First-principles data

[HSE06-D3(BJ)//r2SCAN+rVV10] (111)-oriented germanium in which every top surface atom carries one H atom, etch step (*Ge)GeH2F → *GeF + GeH2(g) (GeH2 leaving), 1.25 nm² cell (remark: its k-points omit Γ, so the gap may be too wide): calculated gap between the highest occupied and lowest unoccupied levels of the thin slab before reaction, including surface states = 1.82 eV, position of the slab's highest filled level prior to reaction, with the vacuum level set to zero = -5.00 eV, LUMO level of the slab before the etch step (E_vac = 0) = -3.18 eV, calculated E_LUMO − E_HOMO of the reacted thin slab (surface states counted, any gas product removed) = 1.81 eV, position of the slab's highest occupied electronic level after the step and loss of any gaseous product (vacuum level set to zero) = -5.17 eV, slab LUMO energy vs. vacuum after reaction, with any gas-phase product removed = -3.36 eV
[r2SCAN on HSE06 geometries] tetragonal SrTiO₃, Tc_{Ti} defect, charge -1, spin 1, about C2h symmetry, nucleus: O with 1 Ti at 1.93 Å, 1 Tc at 1.98 Å and 2 Sr at 2.68 to 2.69 Å, 1.98 Å from the atom with the most spin, mean of 2 alike (remark: some of the distortion may be the host's own): ¹⁷O quadrupole coupling constant = -2.27 MHz, site spin magnetisation (Voronoi-cell integration) = 0.102 electrons
[HSE06 ΔSCF on r2SCAN+rVV10 geometries] clean (001)-oriented monoclinic HfO₂ surface, surface Hf atom (bonded to 6 O; 0.9 Å below the adsorbate-free surface's top heavy atom) beside reacted SiHMe3 (split into C3H9Si (on Hf and O) and H (on Hf)), coverage 0.95 per nm² (remark: its lab check passed, but had no case like this; the surface is metastable, as it has a lower form; other products may be lower; less sure for a transition metal in a compound): Hf 4f7/2 binding energy shift relative to the substrate peak = -0.04 eV
[r2SCAN on r2SCAN+rVV10 geometries] bare NiSi(010), in the setting Pnma, whose b is the shortest axis, C atom (bonded to 3 H and C; one of 2 alike) of intact adsorbed AlMe2(OiPr), coverage 0.44 per nm² (remark: the thin slab distorts; the surface is metastable, as it has a lower form; at best metastable, as a reacted form is lower): ground-state Bader charge of C = -0.01 e, atoms-in-molecules (AIM) charge on C with the core vacancy present and its charge counted = -1.11 e, Bader electrons gained by the adsorbate upon core-hole creation (overestimates the charge transfer) = 0.28, initial-state C 1s CLS range over like atoms (max − min) = 0.13 eV
[r2SCAN+rVV10] bare wurtzite ZnO(10-10), reaction SiH2Cl2 → SiH2Cl* + Cl* (dissociative adsorption), 1.34 nm² cell (remark: the path is probably at a poor site): Δμz (outward), adsorbed-product state minus pre-step surface = -0.09 e Å
[TASK on r2SCAN+rVV10 geometries] shorted FeCAP made of (001)-oriented Pca21 HfO₂ and (111)-oriented, hafnium-terminated HfN electrodes, 8 cation planes thick, rock-salt HfN strained to fit the film, abrupt single-domain model, polarization counted from cubic fluorite (remark: not checked against measurements; the electrode is strained by up to 5.8%): electric field across the film thickness (negative when opposing the polarisation) = 4.2 MV/cm
[r2SCAN+rVV10] ZB AlN containing 4.17% indium and 4.17% lanthanum (cation basis), stress-free, one quasi-random Al44In2La2N48 cell (remark: not checked against measurements): energy above the wurtzite phase = 41.4 meV per formula unit
[DFT (r2SCAN)] interstitial O in amorphous In-Ga-Zn oxide (In:Ga:Zn = 5:1:6), at a site where it rests at charge 0 as a peroxide ion, with O bonded to Zn at 1.97 Å, Zn at 1.99 Å, and O bonded to In at 2.15 Å, In at 2.24 Å (remark: a learned potential made the glass; not checked against measurements, and a related check on crystals missed; a single hole may be bound too weakly; one site in one model; includes a lasting rearrangement of the glass; a lower form of another sort isn't counted): defect correlation energy U_eff = -0.84 eV
[r2SCAN+rVV10] hydroxylated α-cristobalite SiO₂(101) (single silanols, 4.9 OH/nm²), band of the Si-O stretch of OH bonded to Si (mixed with the bend of OH bonded to Si; motion of the slab's own bonds; the lower in wavenumber of 2 such; 2 modes per cell) at the reacting site before the step O-H* + Ir(MeCp)(chd) → O-Ir(chd)* + MeCpH (chd = 1,3-cyclohexadiene), 1.6 nm² cell (remark: such values missed their lab check in r2SCAN+rVV10): harmonic wavenumber of the lowest mode in the band = 894 1/cm, highest harmonic normal-mode frequency within the band = 912 1/cm, band position in the harmonic approximation with the electric vector perpendicular to the surface = 909 1/cm, IR frequency in the harmonic approximation, with the E-field along the surface = 901 1/cm
[DFT (r2SCAN)] hafnon (HfSiO₄), N_{O}–Y_{Hf}, charge 0, Cs symmetry, local vibrational mode: the only one, mainly a stretch of Si-N, in a phonon gap: proportion of the vibrational mode's kinetic energy localised on the nitrogen of the defect = 0.74, kinetic energy fraction of the mode localized on a Si neighbor at 1.75 Å from the defect N = 0.20, angle between the c axis and the displacement of the defect N atom = 60 degrees
[r2SCAN on HSE06 geometries] AlN, Tc_{Al} defect, charge +1, spin 1/2, about Cs symmetry, nucleus: Al with 4 N at 1.87 to 1.91 Å, 3.16 Å from the atom with the most spin, mean of 2 alike: ²⁷Al CQ = 3.80 MHz, site spin magnetisation (Voronoi-cell integration) = 0.006 electrons
[collision-limit rate theory on PBE0-D3(BJ)//ωB97X-D3(BJ)] the gas-phase ligand exchange TiHI3 + BH3 → TiH2I2 + BH2I (remark: not checked against measurements; no saddle was found, and the real rate may be far lower; the pair may be trapped as a complex): log10 k∞ at 100 °C (upper limit, k∞ in cm³ molecule⁻¹ s⁻¹) = -24.4, log10 k∞ at 200 °C (upper limit, k∞ in cm³ molecule⁻¹ s⁻¹) = -20.8, log10 k∞ at 300 °C (upper limit, k∞ in cm³ molecule⁻¹ s⁻¹) = -18.5, log10 k∞ at 400 °C (upper limit, k∞ in cm³ molecule⁻¹ s⁻¹) = -16.8
[PBEsol on HSE06 geometries] 4H-SiC(1-100) with an overlayer of SiO₂, interstitial C (charge -1; spin moment 1 μB; 1.1 Å into the amorphous SiO2 from the interface; nearest its centre are C at 0.0 Å, O at 1.2 Å and C at 1.5 Å) in a stack (remark: atoms' shifts narrowly missed their lab check; one small model of the interface; includes a wider rearrangement of the stack; atoms move off their sites): defect-induced initial-state C 1s binding-energy shift for one atom 3.4 Å from the defect center (highest value among 3 site types at that distance) = -0.26 eV, defect-induced initial-state Si 2p CLS of a single atom at 3.4 Å from the centre of the defect = -0.17 eV
[r2SCAN-D4/SMD//B3LYP-D4] Si–O bond cleavage in Si(OH)₃-OSi(CH₃)₃ (silylated oxide or low-k film cluster model) by OH⁻ in aqueous solution, 3 further explicit waters, etchant at 1 mol/L, associative path (remark: this method missed its lab check): ΔG‡(25 °C, largest rise from reactants or any earlier minimum) = 51.9 kJ mol⁻¹, log₁₀(k_TST/s⁻¹) per bond (25 °C, [etchant] = 1 M) = 3.7
[r2SCAN + T-matrix and Boltzmann transport] MgO (space group Fm-3m), interstitial Al, charge +1, no free-carrier scattering, 1e20 defects/cm³ (remark: this method missed its lab check on dopants that give free carriers; the defect's scattering is probably a little low): phonon thermal conductivity at 200 K = 40.7 W/m-K, phonon thermal conductivity at 400 K = 24.3 W/m-K, phonon thermal conductivity at 600 K = 17.3 W/m-K
[rev-vdW-DF2] AbC CaB-stacked SnSSe on ZrS₂, with SnSSe ordered Se-Sn-S from the bottom, sites lettered from the bottom, anions in capitals, strained to a common lattice (remark: not checked against measurements; sensitive to the choice of valence shells): relative energy with respect to AbC AbC stacking = 71.69 meV per unit cell, interlayer distance between facing atomic planes = 3.561 angstrom